Computed values

| Compound | Symmetry | System | Method | Remark | Result | experimental value |
|---|---|---|---|---|---|---|
| HfWSi4 | P2/c, monoclinic | - | MACE-MPA-0 (machine-learned potential) | - | lowest optical-branch frequency at the BZ center (negative for an imaginary mode) 90.52 cm^-1 | - |
| trigonal Te | - | +1% (10-10) biaxial strain | PBE+D3(BJ) | - | lowest optical-branch frequency at the BZ center (negative for an imaginary mode) 78.25 cm^-1 | - |
| WRe | Cmmm, orthorhombic | -1% (100) biaxial strain | PBE | - | lowest optical-branch frequency at the BZ center (negative for an imaginary mode) 101.6 cm^-1 | - |
| FeSe | - | sheet, -1% uniaxial strain along a shortest lattice vector | PBE | doubtful | lowest optical-branch frequency at the BZ center (negative for an imaginary mode) 141.9 cm^-1 | - |
| MgGeN2 | P3m1, trigonal | - | LAK | - | lowest optical-branch frequency at the BZ center (negative for an imaginary mode) 172.0 cm^-1 | - |
| Y2O2Se | P-3m1, trigonal | - | PBE | - | lowest optical-branch frequency at the BZ center (negative for an imaginary mode) 133.4 cm^-1; relative permittivity εr (electronic contribution, averaged over directions) 5.540 | - |
| In2AlAs3 | P3m1, trigonal | with the lattice vectors of In2AlSb3 | PBE | - | lowest optical-branch frequency at the BZ center (negative for an imaginary mode) 28.83 cm^-1 | - |
| SnPbSe2 | R-3m, rhombohedral | -3.6% (10-10) biaxial strain | PET-MAD-S 1.6 (machine-learned potential) | - | lowest optical-branch frequency at the BZ center (negative for an imaginary mode) -35.58 cm^-1 | - |
| wurtzite GaN | P63mc | +3% biaxial strain in the (11-20) plane, other dimensions held | MACE-MPA-0+D3(BJ) (machine-learned potential) | - | lowest optical-branch frequency at the BZ center (negative for an imaginary mode) 136.5 cm^-1 | - |
| Cu2GePBi | P4mm | - | PET-MAD-S 1.6 (machine-learned potential) | - | lowest optical-branch frequency at the BZ center (negative for an imaginary mode) -27.32 cm^-1 | - |
| fluorite-type SrCl2 | - | - | r2SCAN+D3(BJ)-ATM | - | lowest optical-branch frequency at the BZ center (negative for an imaginary mode) 144.5 cm^-1; relative permittivity εr (electronic contribution, averaged over directions) 2.787; mean long-wavelength refractive index 1.669; optical birefringence (extraordinary minus ordinary) 0.000 | electronic permittivity 2.72 (fluorite, low temperature), refractive index 1.65 (at 589 nm) |
| MgLi2 | Fd-3m, cubic | - | PBE | - | lowest optical-branch frequency at the BZ center (negative for an imaginary mode) 82.29 cm^-1 | - |